{"formula": "antifluorite Mg2Si", "case": "+2% [111] uniaxial strain, lateral dimensions fixed", "xc": "vdW-DF-C09", "strain energy per atom [meV/atom]": 3.175, "applied uniaxial stress (σ > 0 for tension) [GPa]": 2.228}
{"formula": "HgCd2Mg2Te5", "sg": "R3m, #160", "case": "(0001)-plane biaxial strain: -3.6%", "xc": "PET-OMat-S (machine-learned potential)", "strain energy per atom [meV/atom]": 19.14, "mean in-plane stress σ∥ (positive = tensile) [GPa]": -2.446}
{"formula": "PtS", "sg": "P42/m, #84", "case": "-1.5% axial strain in the [110] direction", "xc": "r2SCAN+rVV10", "strain energy per atom [meV/atom]": 1.890, "applied uniaxial stress (σ > 0 for tension) [GPa]": -2.352}
{"formula": "zinc-blende AlN", "case": "+3% axial strain in the [001] direction", "xc": "PBEsol", "strain energy per atom [meV/atom]": 5.450, "applied uniaxial stress (σ > 0 for tension) [GPa]": 5.872}
{"formula": "r-BN", "sg": "R3m, #160", "case": "+2% [11-20] uniaxial strain, lateral dimensions fixed", "xc": "r2SCAN+rVV10", "strain energy per atom [meV/atom]": 9.657, "applied uniaxial stress (σ > 0 for tension) [GPa]": 17.76}
{"formula": "powellite (MoCaO4)", "case": "+2% equibiaxial strain in (001), other strain components zero", "xc": "MACE-MPA-0 (machine-learned potential)", "strain energy per atom [meV/atom]": 5.506, "mean in-plane stress σ∥ (positive = tensile) [GPa]": 2.992}
{"formula": "Cs2PbCl2At2", "sg": "I4/mmm", "case": "+1% uniaxial strain along [110]", "xc": "LDA", "strain energy per atom [meV/atom]": 0.337, "applied uniaxial stress (σ > 0 for tension) [GPa]": 0.257}
{"formula": "CdMgZnSSe2", "sg": "Cc", "case": "+1.5% uniaxial strain along [010]", "xc": "PBEsol", "strain energy per atom [meV/atom]": 0.907, "applied uniaxial stress (σ > 0 for tension) [GPa]": 0.798}
{"formula": "SnNa2TeO6", "sg": "R3, #146", "case": "+2% axial strain in the [0001] direction", "xc": "PBEsol", "strain energy per atom [meV/atom]": 1.256, "applied uniaxial stress (σ > 0 for tension) [GPa]": 1.502}
{"formula": "Zn2MgSSe2", "sg": "I-4m2, #119", "case": "+3% equibiaxial strain in (100), other strain components zero", "xc": "PET-OMAD-S (machine-learned potential)", "strain energy per atom [meV/atom]": 16.70, "mean in-plane stress σ∥ (positive = tensile) [GPa]": 3.736}
{"formula": "ordered Sn0.25Si0.25Ge0.5", "sg": "Fmm2, #42", "case": "(010)-plane biaxial strain: +3%", "xc": "PET-OMat-S (machine-learned potential)", "strain energy per atom [meV/atom]": 15.46, "mean in-plane stress σ∥ (positive = tensile) [GPa]": 2.858}
{"formula": "alpha-quartz GeO2", "case": "(0001)-plane biaxial strain: -3%", "xc": "PET-OMAD-S (machine-learned potential)", "strain energy per atom [meV/atom]": 5.155, "mean in-plane stress σ∥ (positive = tensile) [GPa]": -2.125}